monoclinic As₂Se₃ (P2₁/c), Mo at the As position, 4e Wyckoff site, 3 Se neighbours, mean distance 2.43 Å by HSE06 → distance from the Mo atom to its nearest neighbour, Se (charge +2) 2.27 Å, displacement of the Mo atom from the lattice site (charge +2) 0.84 Å, distance from the Mo atom to its nearest neighbour, Se (charge +1) 2.37 Å, displacement of the Mo atom from the lattice site (charge +1) 0.46 Å, distance from the Mo atom to its nearest neighbour, Se (charge 0) 2.46 Å, displacement of the Mo atom from the lattice site (charge 0) 0.49 Å